Simulation summary

C4 Nb1 Ta1 Ti2 (space group P4mm, tetragonal)
functional: r²SCAN
ΔEf: -0.9 eV atom⁻¹